## isolated Re adatom on W(100)
r²SCAN+rVV10 results
remark: the slab's magnetism may be an artefact
energy change on exchange with a surface atom: 0.132 eV

## a single Os adatom on Ni(100)
RPBE results
energy change on exchange with a surface atom: -0.834 eV

## individual Al ad-atom on Al(111) whose topmost layer has one in four atoms replaced by Ir
r²SCAN+rVV10 results
remark: a lower site may have been missed; the adatom is metastable, as it's lower once it enters or rearranges the surface; the added element's arrangement is assumed
energy change on exchange with a surface atom: -2.437 eV

## isolated Bi adatom on Ag(100)
r²SCAN+rVV10 results
energy change on exchange with a surface atom: 0.442 eV

## single W adatom on Ru(0001) with Mg in a quarter of its top layer
DFT (PBEsol) results
remark: the added element's arrangement is assumed
energy change on exchange with a surface atom: -1.526 eV

## isolated In adatom on Rh(110)
DFT (PBEsol) results
energy change on exchange with a surface atom: 0.366 eV